Simulation summary

Calculations on an O atom (bonded to 2 In and 1 Ga; 2.60 Å from the defect) at an O vacancy holding two H (charge 0; as two H on metals; the missing O was bonded to 1 In and 2 Ga; nearest metals Ga at 1.9 Å, Ga at 2.0 Å, In at 2.2 Å, In at 3.5 Å and Ga at 3.7 Å) in amorphous indium-gallium oxide (1:1 In:Ga) with LAK on r2SCAN geometries (remark: such values missed their lab check; a learned potential made the glass) yield a C_Q(¹⁷O) of 4.77 MHz.
Calculations on the reaction Mo(NtBu)2(NMe2)2 → Mo(NtBu)(NMe2)2* + NtBu* (Mo(NtBu)2(NMe2)2 = bis(tert-butylimido)bis(dimethylamido)molybdenum) at a full inhibitor layer of butylphosphonic acid (bound by BuPO3H2 → PC4H10O3* + ½ H2; 5.4 per nm²), less one molecule per cell, on bare W(110) (1.48 nm² cell) with rev-vdW-DF2//r2SCAN+rVV10 (remark: not checked against measurements; a surface atom is drawn up, over an unknown barrier; the reference layer relaxed to a lower form; the top may be a constrained point on the way into the layer) yield an energy of the transition state with respect to the separated reactants of 9.05 eV and a transition-state destabilization by the inhibitor (positive if raised), inhibited minus uninhibited surface at their respective best sites of 13.51 eV.
Calculations on the dissociation of adsorbed CH₃CH(CH₃)OH into adsorbed CH₃CH(CH₃)O and H on Cu(111) with optB88-vdW//rev-vdW-DF2 (remark: not checked against measurements) yield a ΔE_r (each adsorbed species calculated separately) of -0.12 eV.
With harmonic transition-state theory on RPBE//rev-vdW-DF2, we obtain for the reaction Al(CH3)2Cl* + TaCl5* → Al(CH3)2Cl2* + TaCl4* on Al-terminated Al3Ta(110) (remark: the program warned about an electronic state; further bonds break past the saddle) a lg(k_rev/s⁻¹) at 300 °C, site-normalised, unit coverages of -3.6.
Calculations on the second intermediate in the aqueous cleavage of the Al-Sb bond of Al(OH)2(H2O)-SbH2 (a cluster model of AlSb) by HBr (3 further explicit waters, etchant at 1 mol/L, its parts already together, a path on which the metal first binds the new group; at this point: with the bond broken and a new group other than water on the metal) with ωB97M-V/SMD//B3LYP-D4 yield an IAO atomic charge at the Al centre of 1.38 e, a partial charge on the leaving antimony from intrinsic atomic orbital analysis of -0.44 e and a Wiberg bond index of the newly formed Al–Br bond of 0.64.
With r2SCAN, we obtain for a Ga atom (bonded to 4 O; 2.93 Å from the defect) at interstitial H (charge -1; as H on metal; nearest metals In at 1.8 Å, In at 2.2 Å, Ga at 2.9 Å, In at 3.0 Å and Zn at 3.7 Å) in amorphous multicomponent oxide with In, Ga and Zn cations in a mole ratio of 3:1:1 (remark: not checked against measurements; a learned potential made the glass; usually not the lowest form at this charge; includes a lasting rearrangement of the glass; without the cell's charged background, about 0.2 eV higher per unit of positive charge; with the core hole its sign may differ) an initial-state Ga 1s binding energy relative to the average for gallium in the defect-free film of -0.32 eV and an initial-state ΔBE(Ga 1s) vs. the same atom without the defect of -0.12 eV.
With r2SCAN+rVV10, we obtain for the polar Pca2₁ phase of ZrO₂ with 6.25 cat.% Gd and compensating vacancies on 1.56% of O sites ((001) film, in-plane biaxial strain 0%, a single quasi-random Zr₃₀Gd₂O₆₃ configuration) an effective coordination number of gadolinium of 6.9, a mean Gd bond length of 2.325 Å, an effective coordination number of zirconium of 6.6, a mean Zr bond length of 2.143 Å, an effective coordination number of oxygen of 3.4 and a mean O bond length of 2.148 Å.
Calculations on a defect pair of an O interstitial and an O interstitial in ZnGaInO₄ in P2/m, monoclinic (Ga and Zn ordered in rows, charge -2, C1 symmetry, local vibrational mode: the highest of 2, mainly a stretch of O-O) with PBEsol at r2SCAN's lattice (remark: its lab check passed, but had no case like this; the structure may be metastable in r2SCAN; may depend on the cell's size and k-points) yield a mode frequency (harmonic) of 887 1/cm.
With HSE06-D3(BJ)//r2SCAN+rVV10, we obtain for the ligand transfer O* + Hacac → O-H* + acac*, which hands acac to a top Hf atom (originally bonded to 5 O) on amorphous HfO₂ with an unpassivated surface (1.19 nm² surface cell) (remark: not checked against measurements; one patch of a glass that a learned potential made) an adsorption energy of the unreacted molecule (negative = exothermic) of -1.93 eV and a reaction energy with the separated reactants as the zero of energy of -3.19 eV.
With HSE06 at r2SCAN's lattice, we obtain for a defect pair of a vanadium substitutional on Si and H in an interstitial position in 4H-SiC in P6₃mc, hexagonal (4H polytype, charge state +1, C1 symmetry, close to Cs) a d(H–C) at the defect of 1.095 Å.
With harmonic transition-state theory on RPBE//rev-vdW-DF2, we obtain for the reaction (CH3)2NNH2* → CH3N(CH2)NH2* + H* on Ir(111) precovered with 11.6 F per nm² (1.03 nm² cell) (remark: may be too fast, as any rise to the separated fragments isn't counted) a 200 °C forward rate constant, log10(k/s⁻¹) of 8.6, a 300 °C forward rate constant, log10(k/s⁻¹) of 9.3 and a 400 °C forward rate constant, log10(k/s⁻¹) of 9.8.
Calculations on the reaction Ti* + 4 F* → Ti vacancy + TiF4(g) at a top Ti atom (originally bonded to 4 O and 2 F) on fluorinated anatase TiO₂(101) (10.3 F nm⁻²) (1.16 nm² surface cell) with ωB97M-V//r2SCAN+rVV10 (remark: not checked against measurements) yield an energy change on desorption of the etch product of 3.56 eV.
With scalar-relativistic r2SCAN, we obtain for the Sc + Te system (two neutral atoms in free space) (lowest electronic state identified) a HOMO eigenvalue at an interatomic distance of 0.25 Å of -3.06 eV, a HOMO eigenvalue at an interatomic distance of 0.3 Å of -4.63 eV, a HOMO eigenvalue at an interatomic distance of 0.35 Å of -5.04 eV, a HOMO eigenvalue at an interatomic distance of 0.4 Å of -4.65 eV, a HOMO eigenvalue at an interatomic distance of 0.45 Å of -4.23 eV and a HOMO eigenvalue at an interatomic distance of 0.5 Å of -4.46 eV.
With LC-ωPBE-D3(BJ)/SMD//B3LYP-D4, we obtain for the reaction HF + SiH(GeH₃)₃ → SiHF(GeH₃)₂ + GeH₄ in aqueous solution (pure water as a continuum only, non-dissociated solutes at 1 mol/L) (remark: checked against only a few measurements; the continuum hydrates HF too weakly) a reaction Gibbs energy Δ_rG at 25 °C of -71.2 kJ/mol.
With r2SCAN, we obtain for a substitutional nitrogen impurity (N_O) in amorphous In-Ga-Zn-O of composition In:Ga:Zn = 1:3:2 (O site, original bond lengths 1.84 Å (Ga), 1.88 Å (Zn), 2.22 Å (In)) (remark: a learned potential made the glass; not checked against measurements, and a related check on crystals missed; a single hole may be bound too weakly; one site in one model) a U_eff of 0.61 eV.
With rev-vdW-DF2 on r2SCAN+rVV10 geometries, we obtain for one Xe atom in borophosphosilicate glass with three B and two P to 14 Si (modelled as Si28B6P4O75) (remark: not checked against measurements; the glass is a bond-switching model; in some cells a lower path may be missing, or counted from a lower form of the glass) a median activation energy of permeability for 5 model cells (peak of the lowest-barrier path across the glass, gas-phase reference) of 2.33 eV and a median diffusion barrier over 5 cells (highest point on the lowest-barrier path through the glass, relative to the lowest-energy site) of 2.28 eV.
With scalar-relativistic Hartree-Fock, we obtain for an isolated pair of neutral C and Ba atoms (lowest electronic state found, classical scattering by the repulsive part of the potential, by centre-of-mass energy) (remark: not checked against measurements) a diffusion cross section at 100 eV of 3.10 Å², a diffusion cross section at 300 eV of 1.76 Å², a diffusion cross section at 1000 eV of 0.816 Å² and a diffusion cross section at 3000 eV of 0.354 Å².
With r2SCAN+rVV10, we obtain for the 180° domain wall on (100) in polar orthorhombic (Pca21) Hf₀.₅Zr₀.₅O₂ (with the tetragonal pattern reversed and the polar layers in register, cations ordered in planes that alternate along c, at +2% biaxial strain across the polar axis) a d_mean(Hf) inside a domain of 2.164 Å, a d_mean(Zr) inside a domain of 2.180 Å, a d_mean(Hf) at the domain wall of 2.167 Å, a d_mean(Zr) at the domain wall of 2.186 Å, a ⟨d(Hf)⟩, saddle point of wall motion of 2.154 Å and a ⟨d(Zr)⟩, saddle point of wall motion of 2.188 Å.
With PBEsol + defect scattering theory, we obtain for TiSi₂ in Fddd, orthorhombic (a < b < c axis setting) (remark: not checked against measurements; this defect holds the excess only above a site fraction of about 3e-14 at 400 °C) an off-stoichiometry residual resistivity coefficient per at.% Si excess, for Si atoms occupying Ti sites at low defect concentration of 23.1 uOhm cm.
With r2SCAN+rVV10//rev-vdW-DF2, we obtain for Cl atom transfer from adsorbed SiCl₂I to the Si-terminated (112) surface of tetragonal MoSi₂, leaving SiClI* (remark: not checked against measurements) a ΔE_r (each adsorbed species calculated separately) of -0.42 eV.
Calculations on one H2 molecule in Si₄₄O₆₆ model of amorphous SiOₓ with x = 1.5 (deepest energy well in a single cell, centered 2.94 Å from the closest atom of the undisturbed matrix, with a closest contact of 2.70 Å between H and O) with PBE0-D3(BJ) on r2SCAN+rVV10 geometries (remark: not checked against measurements; the glass is a bond-switching model) yield a solution energy E_sol (gas-phase reference, negative = bound) of -0.17 eV.
Calculations on the γ-line for a rigid shift of 1/2[1-10] on the (111) plane of GaP in F-43m, cubic (glide set) with PBEsol on r2SCAN geometries (remark: not checked against measurements) yield a γ_us (normal and lateral relaxation) of 1412 mJ/m².
Calculations on a Fe substitutional on Al in sapphire (Al₂O₃) (μ_tot(q = 0) = 5 μB, μ_tot(q = -1) = 4 μB) with r2SCAN (remark: such values missed their lab check) yield a relaxation energy in charge state 0, from the equilibrium geometry of charge state -1 of 1.07 eV, a HR factor, q = 0, starting at the q = -1 geometry of 13, an effective harmonic phonon energy of the q = 0 potential energy curve in the 0/-1 configuration coordinate diagram of 75 meV, a relaxation energy in charge state -1, from the equilibrium geometry of charge state 0 of 1.07 eV, a HR factor, q = -1, starting at the q = 0 geometry of 13 and an effective harmonic phonon energy of the q = -1 potential energy curve in the 0/-1 configuration coordinate diagram of 74 meV.
Calculations on the CH₃C(O)O/Rh(211) adsorption system with rev-vdW-DF2 yield an adsorbate net charge from Bader charge analysis of -0.51 e, a work-function difference between the surface with and without the adsorbate, one adsorbate per 1.07 nm² of -0.46 eV and an upper end of the adsorbate's harmonic vibrational spectrum of 3072 1/cm.